DFT results

TPSS predicts that BaTaPO$_2$ (P4/mmm, no. 123) has an E$_{form}$ of -1.98 eV/atom.